{"compound": "Cu2MgTe3", "space_group": "P21/m", "method": "r2SCAN+rVV10", "3d-projected electron count per Cu site in the occupied bands": 9.8, "band center ε_3d − E_F of occupied Cu states [eV]": -2.70, "5s-projected electron count per Te site in the occupied bands": 1.9, "band center ε_5s − E_F of occupied Te states [eV]": -11.25, "5p-projected electron count per Te site in the occupied bands": 4.6, "band center ε_5p − E_F of occupied Te states [eV]": -2.86}
{"compound": "tetragonal Ir12CoMn3", "space_group": "P4/mmm", "method": "r2SCAN", "3d-projected electron count per Mn site in the occupied bands": 5.6, "band center ε_3d − E_F of occupied Mn states [eV]": -2.90, "3d-projected electron count per Co site in the occupied bands": 7.6, "band center ε_3d − E_F of occupied Co states [eV]": -2.68, "5d-projected electron count per Ir site in the occupied bands": 7.9, "band center ε_5d − E_F of occupied Ir states [eV]": -3.56}